non-crystalline SiO2, one Kr atom, at one cell's lowest site, centred 3.26 Å from the nearest atom of the undisturbed glass, closest contact Kr to O 3.30 Å, at rest / r²SCAN+rVV10 (remark: a learned potential made the glass) / maximum guest harmonic frequency in the frozen-host approximation 60 cm-1 / 2nd highest harmonic frequency of the guest (host atoms fixed) 50 cm-1 / 3rd largest harmonic wavenumber of the guest species with the host immobilized 30 cm-1